DFT results

ScNi3B2 (P6/mmm); AM05; N(E) within ~0.4 eV of E_F: 0.648 states/eV per atom
AgLaPt2Zn2 (Cccm), using the LaAgPt2Al2 cell parameters; r2SCAN+SOC; N(E) within ~0.4 eV of E_F: 0.461 states/eV per atom
Au2CuPd6Zn3 (Cmmm), pressurized to 5 GPa; DFT-PBEsol; N(E) within ~0.4 eV of E_F: 0.289 states/eV per atom
Ti3AlN (P4/mbm), on the lattice of Ti3GaN; TM; N(E) within ~0.4 eV of E_F: 0.778 states/eV per atom
CdIn3Mg2Sc6 (C2/m), (100) plane strained biaxially by +1.2%; HISS; N(E) within ~0.4 eV of E_F: 0.503 states/eV per atom; ΔE vs. the undeformed cell: 2.631 meV/atom; mean in-plane stress σ_∥ (positive = tensile): 1.503 GPa
GePbTe3 (P-31m); rVV10; N(E) within ~0.4 eV of E_F: 0.574 states/eV per atom; maximum phonon frequency at Γ (simulation cell): 241.3 cm⁻¹
InNi2Sc (Immm); AM05; N(E) within ~0.4 eV of E_F: 0.675 states/eV per atom
FeHf2Pd9 (P-3m1); DFT (r2SCAN) (remark: not the ground state); N(E) within ~0.4 eV of E_F: 0.367 states/eV per atom; spin polarization near the Fermi level: -33.66 %; maximum phonon frequency at Γ (simulation cell): 219.9 cm⁻¹; maximum spin magnetic moment on a single atom: 3.716 μ_B; ΔH_mix relative to FePd3 (Pm-3m) and HfPd3 (Pm-3m): -12.22 meV/atom
FeCo2Ga4 (I4/mmm); DFT-PBEsol; N(E) within ~0.4 eV of E_F: 0.518 states/eV per atom; spin polarization near the Fermi level: -1.78 %; maximum phonon frequency at Γ (simulation cell): 318.7 cm⁻¹; maximum spin magnetic moment on a single atom: 0.452 μ_B
Ti2V2NiZn (I-4m2); hybrid DFT (HSE06); N(E) within ~0.4 eV of E_F: 0.682 states/eV per atom
rock-salt LaP (Fm-3m); vdW-DF-C09; N(E) within ~0.4 eV of E_F: 0.197 states/eV per atom
SnW4S3Se7 (P3m1), on the lattice of SnPt4S3Se7; DFT (LDA) (remark: doubtful: it relaxed to a cell whose proportions differ from the given one's by over 8%); N(E) within ~0.4 eV of E_F: 0.695 states/eV per atom
Al6Cu2NbTi3 (R3m); r2SCAN+D3(BJ)-ATM; N(E) within ~0.4 eV of E_F: 0.707 states/eV per atom; ΔH_mix relative to Nb2CuAl3 (R-3m) and Ti2CuAl3 (R-3m): 17.84 meV/atom
AgCa8Pd3 (P422); DFT-PBEsol; N(E) within ~0.4 eV of E_F: 0.673 states/eV per atom; G_H: 14.54 GPa; modulus of elasticity (Hill average): 38.67 GPa; elastic modulus C11: 65.84 GPa; elastic modulus C12: 28.65 GPa; elastic modulus C13: 28.68 GPa
CGe2Pb2Si (P3m1); hybrid DFT (HSE06); N(E) within ~0.4 eV of E_F: 0.159 states/eV per atom; G_H: 34.07 GPa; modulus of elasticity (Hill average): 86.58 GPa; elastic modulus C11: 113.7 GPa; elastic modulus C12: 43.89 GPa; elastic modulus C13: 32.10 GPa
Ca3InO (Pm-3m); hybrid DFT (HSE06); N(E) within ~0.4 eV of E_F: 0.448 states/eV per atom
Br2CdCs4Hg (Amm2); HSEsol; N(E) within ~0.4 eV of E_F: 0.367 states/eV per atom
MnNb10Re (I4/mmm); MS0; N(E) within ~0.4 eV of E_F: 0.923 states/eV per atom
Mg2OS5ScW (P1); DFT (r2SCAN); N(E) within ~0.4 eV of E_F: 0.292 states/eV per atom; maximum phonon frequency at Γ (simulation cell): 622.8 cm⁻¹; ΔH_mix relative to Mg2ScWO6 (R3) and Mg2ScWS6 (R3): 54.60 meV/atom
Au4In5Mg3 (P-43m); r2SCAN+rVV10; N(E) within ~0.4 eV of E_F: 0.352 states/eV per atom
MoSSe (Pnma); DFT (LDA); N(E) within ~0.4 eV of E_F: 0.407 states/eV per atom
AgHfZn2 (Immm); hybrid DFT (HSE06); N(E) within ~0.4 eV of E_F: 0.340 states/eV per atom
C6MoNbSi4 (P3m1); hybrid DFT (HSE06); N(E) within ~0.4 eV of E_F: 0.195 states/eV per atom; spin polarization near the Fermi level: 2.53 %; maximum spin magnetic moment on a single atom: 0.305 μ_B
SrLaFe2O6 (Fm-3m); MS-PBEl; N(E) within ~0.4 eV of E_F: 0.317 states/eV per atom; spin polarization near the Fermi level: -40.13 %; maximum spin magnetic moment on a single atom: 3.169 μ_B